- bare, unpassivated (001) surface of the C54 polymorph of TiSi2, surface Ti atom (bonded to 8 Si, and to I of the adsorbate; level with the adsorbate-free surface's top heavy atom; one of 2 alike) beside intact adsorbed SiH2I2, areal coverage of 0.64 per square nanometer: r²SCAN ΔSCF on r²SCAN+rVV10 geometries (remark: its lab check passed, but had no case like this; the thin slab distorts; the surface is metastable, as it has a lower form; at best metastable, as a reacted form is lower) Ti 2p3/2 BE shift from the substrate signal 0.48 eV, initial-state Ti 2p3/2 chemical shift referenced to the substrate signal 0.84 eV, core-hole screening contribution to the Ti 2p3/2 BE shift relative to the substrate signal -0.36 eV
- reaction Mo(PhMe)2* → Mo(cyclo[C(CH2)CHCHCHCHCH])(PhMe)* + H* on Mo(110): r²SCAN+rVV10//rev-vdW-DF2 (remark: the same calculation in rev-vdW-DF2 missed its lab check) forward barrier Ea,fwd, referenced to the adsorbed reactant 0.43 eV, transition-state energy referenced to the vapor-phase reactant -1.91 eV
- Ce-doped polar orthorhombic HfO2 (Pca2₁) with Ce on 6.25% of cation sites, (001) epitaxial film, biaxial strain of -1%, alloy modelled by one Hf30Ce2O64 SQS, spatially uniform switching by oxygen transit through the metal planes, via Pbcm: r²SCAN+rVV10 volume per cation site at the transition state 32.69 Å³, calculated E_gap (at the transition state) 2.32 eV
- atomic F adsorbed on α-cristobalite SiO2(101) with 4.9 Si-CH3 per nm², surface concentration 0.61E14 cm-2: r²SCAN+rVV10 (remark: at best metastable, as a reacted form is lower in r2SCAN+rVV10; a bond of the surface opens) energy cost of deforming the surface to its adsorbed geometry 6.56 eV, interaction term of the adsorption energy, with adsorbate and surface in their deformed geometries -7.38 eV, nonlocal dispersion contribution to the adsorption energy -0.04 eV, ΔZPE_ads 0.07 eV, highest-frequency harmonic mode of the adsorbate 873 cm-1
- hydrogen interstitial (H_i) in amorphous In-Ga oxide with In:Ga = 1:5, 180-atom supercell, sample 4: r²SCAN + transition-state theory (remark: a learned potential made the glass; the activation energy is too high, to judge by measurements) log10 of the defect diffusion coefficient in cm²/s for charge state +1 at 100 °C -18.7, log10 of the defect diffusion coefficient in cm²/s for charge state +1 at 200 °C -15.1, log10 of the defect diffusion coefficient in cm²/s for charge state +1 at 300 °C -12.7, log10 of the defect diffusion coefficient in cm²/s for charge state +1 at 400 °C -11.0
- amorphous In-Ga-Zn-O (In:Ga:Zn = 1:1:2), In atom (bonded to 5 O; 3.62 Å from the defect) at interstitial H (charge +1; as a hydroxyl; nearest metals Zn at 2.3 Å, Ga at 2.4 Å, Ga at 2.7 Å, Zn at 2.9 Å and Zn at 3.1 Å): r²SCAN (remark: such values missed their lab check, which had only other elements; a learned potential made the glass; includes a lasting rearrangement of the glass; the sign means little, as η is near 1) ¹¹⁵In quadrupolar coupling constant C_Q 273 MHz, electric field gradient asymmetry parameter 0.90
- I-adsorbed NiAl(110) (θ = 13.0 I/nm², initially adsorbate-free surface), periodic surface cell, 0.92 nm² in area: r²SCAN+rVV10 (remark: a rebuilt layer, which a real surface needn't reach) mean Bader charge (added I bonded to 1 Al and 1 Ni) -0.58 e, mean I-Ni bond length (added I bonded to 1 Al and 1 Ni) 2.672 Å, mean I-Al bond length (added I bonded to 1 Al and 1 Ni) 2.619 Å
- Ga2 La1 Rh3 in P6/mmm, at the r2SCAN equilibrium geometry: LAK + Boltzmann transport with a constant mean free path (remark: the same calculation in r2SCAN missed its lab check; may not be converged; so anisotropic that a polycrystal's value can lie far from the mean) ordinary Hall coefficient R0 at 295 K in a weak field parallel to a (negative for electron-like carriers) -1.02 ×10⁻¹⁰ m³/C, weak-field ordinary Hall constant at 295 K for a c-axis field (positive if hole-like) 11.2 ×10⁻¹⁰ m³/C, orientation-averaged normal Hall coefficient at 295 K (low field, negative for n-type conduction) 3.04 ×10⁻¹⁰ m³/C
- TiO2:Sc,Sb (rutile, 4 Sc_Ti + 4 Sb_Ti in 8 f.u.), lowest arrangement found, stress-free, space group Cmmm, the ideal rutile cell's axes a ≤ b: LDA (remark: the same calculation in PBEsol on the r2SCAN+rVV10 structure missed its lab check) electronic dielectric constant along a 4.38, electronic dielectric constant ε∞ along b 4.38, ε∞ (E ∥ c) 4.91
- gaseous TiF4(AsH3), name: (arsine)tetrafluorotitanium: binary-encounter-Bethe (BEB) theory on Hartree-Fock orbitals with an ωB97M-V threshold (remark: not checked against measurements; Hartree-Fock's electronic state may differ from DFT's) peak electron-impact TICS 10.5 Å², electron energy E_max at peak ionization cross section 98 eV
- Rh(CH2CHCH2)3 + H2O2 → Rh(CH2CHCH2)2(OOH) + CH3CHCH2 (gas-phase protonolysis): ωB97M-V//ωB97X-D3(BJ) Eckart tunneling coefficient of the highest-lying transition state at 100 °C 2.4, Eckart tunneling coefficient of the highest-lying transition state at 200 °C 1.8, Eckart tunneling coefficient of the highest-lying transition state at 300 °C 1.5, Eckart tunneling coefficient of the highest-lying transition state at 400 °C 1.4
- clean copper (111) surface, reaction SiH2I2 → SiH2I* + I*, 0.88 nm² surface unit cell, gas-phase pressure of 10 Pa: transition-state theory on r²SCAN+rVV10 (remark: this method missed its lab check on sticking probabilities; an upper limit; no saddle was found; the adsorbed molecule has a nearly broken bond) log10 of the net rate per site in s⁻¹ at 150 °C, for this reaction in the absence of competing ones 4.2, log10 of the net rate per site in s⁻¹ at 250 °C, for this reaction in the absence of competing ones 4.1, log10 of the net rate per site in s⁻¹ at 350 °C, for this reaction in the absence of competing ones 4.1, log10 of the net rate per site in s⁻¹ at 450 °C, for this reaction in the absence of competing ones 4.1
- bare W(110) against amorphous Si3N4 having 4.3 NH2 and 4.3 NH sites per nm², initial uptake of tris(tert-butoxy)(hydroxy)silane with no inhibitor, precursor partial pressure 10 Pa: transition-state theory on rev-vdW-DF2//r²SCAN+rVV10 (no better than guessing on published processes) (remark: this method missed its lab check on sticking probabilities; first steps on ideal surfaces, not a film's selectivity; one patch of a glass that a learned potential made; the slab has a lower form; this approach missed its lab check on selectivity; uptake on Si3N4 may be too low) log10 of the ratio of the uptake rate on W(110) to that on Si3N4 at 150 °C 2.5
- magnesium- and tantalum-codoped wurtzite GaN, with 33.3% and 16.7% of cation sites occupied, respectively, fully relaxed, single Ga24Mg16Ta8N48 SQS: LDA (remark: not checked against measurements) ε11^S (static, ⊥ c) 10.80, static dielectric constant along c at fixed strain 13.21
- rutile TiO2 with 2 Al for Ti and 1 O vacancy in 16 formula units, lowest arrangement found, (110) film clamped to the lattice of RuO2, space group Cm, the ideal rutile cell's axes a ≤ b, single domain at 0 K and fixed strain: r²SCAN+rVV10 with PBEsol's Born charges and ε∞ (remark: this method missed its lab check; the rutile cell can't hold a distortion that may lower it; for one orientation of the dopants; the cell is polar, so this may be a frozen ferroelectric's response; undoped rutile TiO2 comes out much too soft) relative permittivity normal to the film between −1 and +1 MV/cm 63.9, induced polarization along the film normal at E = 1 MV/cm (stiffer bias polarity) 5.43 μC cm⁻², electrostatic energy density stored at 1 MV/cm in the dielectrically stiffer direction along the film normal 2.69 J/cm³
- one W atom on free-standing monolayer h-BN with a six-atom hole (one ring): HSE06+rVV10 on r²SCAN+rVV10 geometries (remark: the same calculation in r2SCAN+rVV10 missed its lab check) E_ads at the most favorable site, referenced to the isolated atom, positive for binding 6.68 eV, energy change from an adatom on the pristine sheet to the most stable site -6.35 eV